DFT results

DFT-r2SCAN predicts that Cr5Rh [P4/mmm, #123] has a rhodium electric field gradient (Vzz) of 0.58 ×10²¹ V/m² and an asymmetry parameter η of the Rh EFG tensor of 0.00.
DFT-r2SCAN gives strontium copper titanate [Im-3, #204] a shortest Cu–O distance of 1.97 Å, a shortest Ti–O distance of 1.97 Å and a shortest Sr–O distance of 2.63 Å.